Computed values

DFT-PBEsol gives VCr7 [I4/mmm] (at 4 GPa) a density of states within about 0.2 eV of the Fermi level of 0.592 states/eV per atom.

DFT-PBEsol predicts that Mo3Rh2Cu3 [R32] has a density of states within about 0.2 eV of the Fermi level of 0.765 states/eV per atom.

r²SCAN+SOC gives orthorhombic Ba2ZnMg [Imm2] a density of states within about 0.2 eV of the Fermi level of 0.951 states/eV per atom and a mean Fermi velocity of 3.608 10⁵ m/s.

SOGGA11 predicts that orthorhombic yttrium monocarbide [Cmcm] has a density of states within about 0.2 eV of the Fermi level of 0.421 states/eV per atom and a mean Fermi velocity of 4.927 10⁵ m/s.

v2-sregTM gives cubic TaCoNiAl [F-43m] a density of states within about 0.2 eV of the Fermi level of 0.991 states/eV per atom and a mean Fermi velocity of 2.165 10⁵ m/s.

OFR2 gives tetragonal Hf2VSi2 [P4/mbm] a density of states within about 0.2 eV of the Fermi level of 0.483 states/eV per atom.

MS-B86bl predicts that tetragonal MnAg3 [P4/nmm] has a density of states within about 0.2 eV of the Fermi level of 0.444 states/eV per atom, a spin polarisation near the Fermi level of -27.86 % and a largest spin moment on one atom of 3.700 μB.

AM05 predicts that tetragonal CaIn2Pb [P4/mmm] has a density of states within about 0.2 eV of the Fermi level of 0.451 states/eV per atom and a mean Fermi velocity of 7.844 10⁵ m/s.

DFT-PBEsol predicts that cubic YTiF6 [Fm-3m] has a density of states within about 0.2 eV of the Fermi level of 0.881 states/eV per atom, a spin polarisation near the Fermi level of 100 % and a largest spin moment on one atom of 0.877 μB.

SCAN+rVV10 predicts that tetragonal CaCoRuGe2 [I-4m2] (uniaxial strain ε = +0.8% along [001]) has a density of states within about 0.2 eV of the Fermi level of 0.566 states/eV per atom.

DFT (LDA) predicts that orthorhombic Sn5Si4C [Imm2] has a density of states within about 0.2 eV of the Fermi level of 0.216 states/eV per atom.

DFT (r2SCAN) predicts that monoclinic CoNi2Ge4 [C2/m] has a density of states within about 0.2 eV of the Fermi level of 0.347 states/eV per atom.